{"formula": "CaO₆SrTi₂", "sg": "P4/mmm", "case": "P = 1.5 GPa", "xc": "PBE", "remark": "doubtful", "hole mass (harmonic mean over directions) [m_e]": 1.167}